## Ga₂Pd₃Ca₂ (space group #12)
r2SCAN results
states at the Fermi level per eV per atom of its element (Ca 3d): 0.29
states at the Fermi level per eV per atom of its element (Pd 4d): 0.17
states at the Fermi level per eV per atom of its element (Ga 4s): 0.055
states at the Fermi level per eV per atom of its element (Ga 4p): 0.60